Computed values

crystal; space group; system; functional; remark; ⟨vF⟩ [×10⁵ m/s]
Ni1 Se7 Ta2; C2/m, No. 12; r2SCAN structure, axes b < a < c; hybrid DFT (HSE06); "without dispersion, so weakly bound layers or chains may lie too far apart; its Fermi surface is small, so slight doping could change this greatly"; 2.58
Ca1 Cd2 Cu9; P4/mbm, No. 127; r2SCAN structure; LAK; -; 7.28